* Ag2HgBr4 (I-42m), (101) surface, 16.1 Å film: HISS computed minimum vertical band gap 3.064 eV
* (100) CaB₂C₂ surface (I4/mcm), film 8.0 angstroms in thickness: DFT-r2SCAN ionization potential (IP) 5.18 eV